Ti2Pt2GeSi (P-4m2, tetragonal) was studied in PW91, where its elastic modulus C13 equals 142.3 GPa, its elastic modulus C33 equals 223.1 GPa, its elastic modulus C44 equals 84.45 GPa, its ν (Hill average) equals 0.335, its v_L (polycrystal) equals 5.219 km/s and its aggregate shear-wave velocity V_S equals 2.599 km/s. Within r²SCAN+rVV10, NbW3Se8 (Pmm2, orthorhombic) (+3.6% strain applied along the [100] axis) is found to have a N(E) within ~0.4 eV of E_F of 0.241 states/eV per atom. PbCdS2 (P-6m2) was studied in PET-OMat-S (machine-learned potential) (remark: doubtful: it includes the strain energy of another functional's geometry), where its E_form equals -0.35 eV atom⁻¹. Ti4NbN5 (R-3m, rhombohedral) was studied in WC (remark: doubtful: it includes the strain energy of another functional's geometry), where its E_form equals -2.05 eV atom⁻¹. Within PW91, Ag4SSe (Amm2, orthorhombic) is found to have a calculated direct band gap of 0.732 eV. Within DFT (PBE), δ′-Ti2N (I41/amd) is found to have a unit cell dimension a of 4.148 Å, a cell length c of 8.873 Å, a mass per unit volume of 4.773 g/cc, a mean nearest-neighbour (NN) spacing of 2.052 Å, a distance from nitrogen to the closest atom in its first coordination shell of 2.052 Å and a longest N bond length in the first coordination shell of 2.081 Å. When it is measured, a = 4.144, c = 8.787 Å (δ'). When Ti2N (P42/mnm) is measured, the density is 4.91 g/cm³ (X-ray density). Within PBE0@PBE, YAlSe3 (R-3c) is found to have a calculated direct band gap of 2.240 eV. Ge5C (I-4m2, tetragonal) was studied in DFT (PBEsol), where its V/N equals 18.9 Å^3/atom. Within DFT (PBEsol), HfMoO4 (Cmmm, orthorhombic) is found to have a net magnetic moment μ of 0.33 μ_B/atom. h-BN (P63/mmc) (+2% uniaxial strain along [0001]) was studied in DFT-LDA (remark: doubtful), where its hole effective mass (harmonic mean over directions) equals 0.962 m_e. Zr4TiN5 (C2/m) (-1.5% biaxial strain in the (001) plane) was studied in PET-OMat-S (machine-learned potential), where its strain energy per atom equals 7.743 meV atom⁻¹ and its average in-plane stress (σ_xx + σ_yy)/2 (tensile > 0) equals -7.264 GPa. Within DFT-LDA, VAu4 (I4/m, tetragonal) (under biaxial strain of -1.2% in the (110) plane) is found to have a V/N of 15.9 Å^3/atom.